Computed values

Crystal & Symmetry & System & Functional & Result \\
\hline
K$_2$SrPb$_2$Se$_4$ & C2/m, no. 12 & - & r²SCAN+rVV10 & mean electron mass 0.30 m_e \\
Lu$_2$Al$_2$GaN$_5$ & R$\bar{3}$m, no. 166 & -1.2% [1$\bar{1}$00] uniaxial strain & r2SCAN meta-GGA & volume 10.5 Å³/atom \\
MgZnSeS & Pna2$_1$, no. 33 & - & revPBE0 & volume 23.4 Å³/atom \\
Be$_2$Zn$_5$S$_5$Te$_2$ & R3m, no. 160 & - & r2SCAN meta-GGA & lowest optical phonon at the zone centre (negative if imaginary) 30.50 cm⁻¹ \\